Simulation summary

| Crystal | Symmetry | System | Method | Remark | Result |
|---|---|---|---|---|---|
| NaPb5ScO12 | P21/m | - | r2SCAN+rVV10 | - | formation energy from the elements -1.41 eV atom⁻¹ |
| Ca7CuZn8O16 | Pmn21 | - | r2SCANh | the magnetic order is undecided | site magnetic moment (max.) 0.67 Bohr magnetons; magnetisation μ0M 0.03 T; energy change from FM to the most stable non-FM ordering 0.0 meV per magnetic atom |
| MnFe6Si | Pm-3 | (111) facet | r²SCAN | - | work function φ 3.81 eV |
| Na2Ba3HgPo2Te2 | P4/nmm | - | G0W0@r2SCAN (with r2SCAN's spin-orbit coupling added) | - | calculated direct QP gap (G₀W₀+SOC) 1.75 eV; calculated difference between the direct and fundamental band gaps (G0W0+SOC) 0.22 eV |